Simulation summary

| Formula | System | Functional | Remark | Work function shift relative to the uncoated surface [eV] |
|---|---|---|---|---|
| bare Pt(111) surface | ordered monolayer of the phosphonic acid C6H6F9O3P (R-PO(OH)2 → RPO3H* + ½ H2, R = 1H,1H,2H,2H-perfluorohexyl), 2.5 molecules/nm², 1 per cell | r2SCAN+rVV10 on rev-vdW-DF2 geometries | this kind of calculation missed its lab check; such changes were mostly too negative | -0.18 |